Calculated properties

β-ZrF4(100) with one added ZrF4 unit, ligand transfer F* + SiHCl(CH3)2 → Cl* + SiHF(CH3)2, which hands Cl to the added Zr atom (originally bonded to 6 F), 1.54 nm² cell / r²SCAN+rVV10 / Bader charge of the reacting Zr atom at the transition state: 2.83 e / Bader charge of the reacting F atom at the transition state: -0.80 e / Bader charge of the reacting Si atom at the transition state: 2.90 e / Bader charge of the reacting Cl atom at the transition state: -0.65 e
hydroxylated m-ZrO2(-111) surface (4.5 bridging OH/nm²), reaction C4H12NSi* + H2 → C4H13NSi + H* at a full inhibitor layer of bis(dimethylamino)dimethylsilane (bound by SiMe2(NMe2)2 + H* → SiC4H12N* + C2H7N; 2.3 per nm²), simulation cell cross-section 1.33 nm² / r²SCAN+rVV10 / Bader charge of the reacting Zr atom at the transition state: 2.68 e / Bader charge of the reacting O atom at the transition state: -1.47 e / Bader charge of the reacting Si atom at the transition state: 3.00 e / Bader charge of the reacting N atom at the transition state: -1.41 e